SiO2(101) (α-cristobalite, 4.9 single silanols/nm²), reaction Ga-O-H* + Sn(NMe2)4 → Ga-O-Sn(NMe2)3* + HNMe2 (next cycle's ligand exchange; following O-H* + GaMe3 → O-GaMe2* + CH4 and then O-GaMe2* + H2O → O-GaMe(OH)* + CH4 and then O-GaMe(OH)* + H2O → O-Ga(OH)2* + CH4; the grafted Ga is bonded to one O and one OH of the surface), lateral cell size 1.63 nm² by rev-vdW-DF2//r²SCAN+rVV10 (remark: not checked against measurements; includes a rearrangement of the surface; the starting surface has a lower form) => adsorption energy before reaction (negative if bound) -1.86 eV
clean Ge(111)-2×2 adatom surface, reaction B(CH3)3(g) → B(CH3)2* + CH3* (dissociative adsorption; B(CH3)2 goes to the Ge rest atom and CH3 to the Ge adatom) at an adatom and the nearest rest atom (bare Ge and bare Ge), lateral cell area of 1.66 nm² by rev-vdW-DF2//r²SCAN+rVV10 (remark: not checked against measurements) => adsorption energy before reaction (negative if bound) -0.38 eV, reaction energy (from the separated reactants to the product) -0.26 eV, reaction energy (from the separated reactants to the product, at the best site found) -0.54 eV
(0001) surface of β-Si3N4 covered with NH2 (6.0 nm⁻²) and NH (6.0 nm⁻²), reaction N-H* + SiH3Cl → N-SiH3* + HCl (first ligand exchange), lateral cell size 1.50 nm² by RPBE//r²SCAN+rVV10 (remark: not checked against measurements) => adsorption energy before reaction (negative if bound) 0.35 eV, reaction energy (from the separated reactants to the separated products) 0.50 eV, reaction energy (from the separated reactants to the adsorbed products, before desorption) 0.93 eV, desorption energy of the gaseous product -0.43 eV